compound	symmetry	case	method	remark	result
InAl3P4	P-43m	germanium substituting for aluminum, atomically ordered alloy	HSE06	this method missed its lab check on levels	zero-phonon line (ZPL) for hole capture at q = 0 2.10 eV; reorganisation energy λ for hole capture by a centre of charge 0 0.23 eV; mean phonon energy ħω for hole capture at q = 0 40 meV; HR factor S, lower limit (h⁺ capture, charge state 0) 5.7; crossing-point barrier for nonradiative multiphonon hole capture by the center in charge state 0 3.84 eV; PL peak position for radiative hole capture by the 0 charge state 1.87 eV
rhombohedral MoS2	-	strontium substituting for molybdenum	DD-RSH-CAM	-	zero-phonon transition energy for electron capture by the q = -1 defect 0.67 eV; relaxation energy for electron capture in charge state -1 0.05 eV; emission peak energy for radiative electron capture in charge state -1 0.61 eV; PL band width W(300 K) for electron capture by the -1 state 0.13 eV
Pb2ZrTiO6	R3m	nickel substituting for zirconium	r²SCAN with HSE06 band edges	this method missed its lab check on levels	zero-phonon transition energy for electron capture by the q = 0 defect 2.80 eV; relaxation energy for electron capture in charge state 0 1.15 eV; average phonon energy ⟨ħω⟩ for electron trapping at a defect of charge 0 61 meV; classical electron capture barrier for charge state 0 0.60 eV; PL band width W(300 K) for electron capture by the 0 state 0.69 eV
YAl3N4	Cm	strontium substituting for yttrium, atomically ordered alloy	HSE06	not checked against measurements	zero-phonon transition energy for electron capture by the q = 0 defect 2.67 eV; relaxation energy for electron capture in charge state 0 0.86 eV; average phonon energy ⟨ħω⟩ for electron trapping at a defect of charge 0 66 meV; S (Huang–Rhys, lower bound) for e⁻ capture at q = 0 12.9; classical electron capture barrier for charge state 0 0.96 eV; emission peak energy for radiative electron capture in charge state 0 1.82 eV
Mg3CdTe4	P-43m	silicon substituting for tellurium, atomically ordered alloy	HSE06	-	zero-phonon line (ZPL) for hole capture at q = -1 1.38 eV; reorganisation energy λ for hole capture by a centre of charge -1 0.49 eV; mean phonon energy ħω for hole capture at q = -1 25 meV; HR factor S, lower limit (h⁺ capture, charge state -1) 19.4; crossing-point barrier for nonradiative multiphonon hole capture by the center in charge state -1 0.41 eV; PL peak position for radiative hole capture by the -1 charge state 0.89 eV
MgZn7Se8	F-43m	phosphorus substituting for magnesium, atomically ordered alloy	r²SCAN with HSE06 band edges	-	zero-phonon line (ZPL) for hole capture at q = 0 1.65 eV; reorganisation energy λ for hole capture by a centre of charge 0 0.82 eV; mean phonon energy ħω for hole capture at q = 0 11 meV; HR factor S, lower limit (h⁺ capture, charge state 0) 77.6; crossing-point barrier for nonradiative multiphonon hole capture by the center in charge state 0 0.21 eV; FWHM at room temperature of the luminescence from hole capture by a centre of charge 0 0.49 eV
ZnTe	F-43m	iron interstitial	HSE06	a lower state may be missing; a charge may not be stable; the guest may have taken a host atom's site; this method missed its lab check on levels	zero-phonon line (ZPL) for hole capture at q = 0 1.91 eV; reorganisation energy λ for hole capture by a centre of charge 0 0.56 eV; PL peak position for radiative hole capture by the 0 charge state 1.35 eV; FWHM at room temperature of the luminescence from hole capture by a centre of charge 0 0.40 eV
monoclinic ZrO2	P21/c	interstitial B	r²SCAN with HSE06 band edges	a lower state may be missing	zero-phonon line (ZPL) for hole capture at q = -3 4.56 eV; reorganisation energy λ for hole capture by a centre of charge -3 0.92 eV; mean phonon energy ħω for hole capture at q = -3 52 meV; HR factor S, lower limit (h⁺ capture, charge state -3) 17.6; crossing-point barrier for nonradiative multiphonon hole capture by the center in charge state -3 3.59 eV; FWHM at room temperature of the luminescence from hole capture by a centre of charge -3 0.59 eV